{"compound": "orthorhombic CaPtAl4 (110) surface", "space_group": "No. 63", "system": "4.0 Å slab", "method": "DFT-PBEsol", "vacuum work function [eV]": 3.8}
{"compound": "monoclinic Cr5Mn (100) surface", "space_group": "No. 12", "system": "12.6 Å slab", "method": "DFT-PBEsol", "remark": "doubtful", "vacuum work function [eV]": 3.9}
{"compound": "L21 TiPd2In (110) surface", "system": "9.0 Å slab", "method": "MS-B86bl", "vacuum work function [eV]": 4.1}
{"compound": "monoclinic NbSnS2Se2", "space_group": "No. 12", "system": "nanosheet, 1L nanosheet", "method": "HSE06+D3(BJ)", "vacuum work function [eV]": 5.5}
{"compound": "Rh4Pt5", "system": "thin film exposing the (110) face, ~12 Å thick ({100} of the parent cubic lattice), outermost Pt replaced by Ir", "method": "DFT-r2SCAN", "vacuum work function [eV]": 5.5}
{"compound": "tetragonal HfZrCSi (110) surface", "space_group": "No. 123", "system": "10.0 Å slab", "method": "r2SCAN+SOC", "vacuum work function [eV]": 4.6}
{"compound": "tetragonal Pd2InGa (110) surface", "space_group": "No. 123", "system": "8.7 Å slab", "method": "DFT-HSE06", "vacuum work function [eV]": 4.5}
{"compound": "tetragonal Ti3CuZn2 (110) surface", "space_group": "No. 123", "system": "7.8 Å slab", "method": "DFT-HSE06", "vacuum work function [eV]": 3.9}
{"compound": "orthorhombic Sc4ZrN5 (010) surface", "space_group": "No. 71", "system": "6.7 Å slab", "method": "DFT-PBEsol", "remark": "doubtful", "vacuum work function [eV]": 2.5}
{"compound": "tetragonal Pd4As (101) surface", "space_group": "No. 114", "system": "7.6 Å slab", "method": "WC", "vacuum work function [eV]": 4.6}
{"compound": "hexagonal Au2In3 (0001) surface", "space_group": "No. 194", "system": "6.6 Å slab", "method": "mBEEF", "remark": "doubtful: the k-mesh, or the interpolation on it, may be too coarse", "vacuum work function [eV]": 4.0}
{"compound": "monoclinic PdNiAu2Sn6 (010) surface", "space_group": "No. 14", "system": "6.4 Å slab", "method": "r2SCAN+rVV10", "vacuum work function [eV]": 4.4}
{"compound": "FePd2Zn", "space_group": "P4/mmm", "system": "(110) surface, 7.8 Å film", "method": "WC", "vacuum work function [eV]": 4.4}
{"compound": "tetragonal Rh5Cu (110) surface", "space_group": "No. 123", "system": "7.6 Å slab", "method": "DFT-PBEsol", "vacuum work function [eV]": 5.2}
{"compound": "hexagonal ScPt2Zn (11-20) surface", "space_group": "No. 194", "system": "10.6 Å slab", "method": "DFT-PBEsol", "vacuum work function [eV]": 4.5}
{"compound": "tetragonal Sr2NiH5 (100) surface", "space_group": "No. 107", "system": "7.8 Å slab", "method": "DFT-PBEsol", "vacuum work function [eV]": 2.4}
{"compound": "rhombohedral Eu2PBr (11-20) surface", "space_group": "No. 166", "system": "6.3 Å slab", "method": "DFT-PBEsol", "vacuum work function [eV]": 2.7}
{"compound": "SiBiTe3", "system": "Ge_Bi in a sheet, 1-in-6 replacement", "method": "DFT-PBEsol", "remark": "doubtful", "vacuum work function [eV]": 5.1}
{"compound": "tetragonal Nb2Co2In (100) surface", "space_group": "No. 127", "system": "3.5 Å slab", "method": "MS0", "vacuum work function [eV]": 4.2}
{"compound": "tetragonal Pt5PdZn4 (101) surface", "space_group": "No. 123", "system": "11.1 Å slab", "method": "BEEF-vdW", "vacuum work function [eV]": 4.7}
{"compound": "La8Al2Ge", "space_group": "C2/m", "system": "(001) surface, 13.4 Å film", "method": "DFT (LDA)", "vacuum work function [eV]": 3.0}
{"compound": "Ca2Ir2In", "system": "thin film exposing the (100) face, approximately 10 Å thick, indexed in the ordered unit cell, with Y on the outermost Ca sites", "method": "GAM", "vacuum work function [eV]": 3.3}
{"compound": "NiAs-type IrSn (100) surface", "system": "10.0 Å slab", "method": "SOGGA", "vacuum work function [eV]": 4.7}
{"compound": "ZrSnSe4", "system": "V_Se (q = 0) (site 1 of 3) in a sheet, simulation box of 36 atoms", "method": "DFT-HSE06", "remark": "doubtful: the run may have ended in a false, metastable or unconverged electronic or spin state", "vacuum work function [eV]": 5.0}